crystal & symmetry & system & method & remark & result & expt. \\
\hline
Sc3As2S & P-3m1, trigonal & ε_biax = +3.6% in the (0001) plane & HSE12 & without LO-TO splitting & highest zone-center phonon 274 cm⁻¹ & - \\
B1 indium monoselenide & - & ε_biax = +2.25% in the (001) plane & vdW-DF3-opt2 & doubtful: the k-mesh, or the interpolation on it, may be too coarse & energy relative to the unstrained cell 5.755 meV/atom; mean in-plane stress, positive in tension 1.320 GPa & - \\
silver(I) nitrate (AgNO3) & R-3c, rhombohedral & - & DFT (PBEsol) & - & calculated smallest direct gap 1.705 eV & - \\
Ir3Pt3GeSi2 & P-62m, hexagonal & - & HSE06 hybrid DFT & - & calculated band gap 0.0 eV & - \\
AuAgY2S4 & Pm, monoclinic & - & DFT (PBEsol) & doubtful & electron effective mass 0.31 electron masses & - \\
distrontium germanide (Sr2Ge) & Fm-3m, cubic & - & SevenNet-0 (machine-learned potential) & - & shear modulus (Hill average) 8.37 GPa; Young's modulus (Hill average) 22.54 GPa; elastic constant C11 49.08 GPa; elastic constant C12 12.17 GPa; elastic constant C44 4.61 GPa; Poisson's ratio (Hill average) 0.346 & - \\
β-beryllia & - & - & HSE06 hybrid DFT & - & calculated smallest direct gap 9.232 eV & BeO (P63mc): band gap 10.6 eV \\
zinc-blende beryllium selenide & F-43m, cubic & - & HSE06 hybrid DFT & - & calculated band gap 3.5 eV & band gap 4.0 eV \\
ordered Hf0.5Zr0.5SnS4 & C2/m, monoclinic & - & DFT (PBEsol) & - & electron effective mass 0.27 electron masses & - \\
ordered Sn0.8Ge0.2Se & R-3m, rhombohedral & - & DFT (PBEsol) & - & formation energy -0.4 eV per atom & - \\
Cu2RuW & I-4m2, tetragonal & - & DFT (PBEsol) & - & formation energy 0.2 eV per atom & - \\
Al2NP & Pmn21, orthorhombic & - & vdW-DF2 & doubtful & hole mass (harmonic mean over directions) 0.438 m_e & - \\
cobalt monosilicide (CoSi) & Pnma, orthorhombic & ε_biax = +2.4% in the (001) plane, all other strains zero & MACE-MPA-0 (machine-learned potential) & - & lowest optical phonon at the zone centre (negative if imaginary) 148.3 cm⁻¹ & - \\
Hf2CTe & R-3m, rhombohedral & - & r2SCAN meta-GGA & - & density of states within about 0.2 eV of the Fermi level 0.305 states/eV per atom; mean Fermi velocity 3.807 10⁵ m/s; Drude plasma energy (mean over directions) 2.912 eV; Drude plasma energy (in the basal plane) 3.354 eV; resistivity times mean free path, ρλ (in the basal plane) 21.62 10⁻¹⁶ Ω m² & - \\
Li2InCl3 & Immm & - & r2SCAN meta-GGA & - & formation energy -1.7 eV per atom & - \\
AgKSiF6 & P312, trigonal & in the RbAgSiF6 lattice & HISS & - & calculated smallest direct gap 6.311 eV & - \\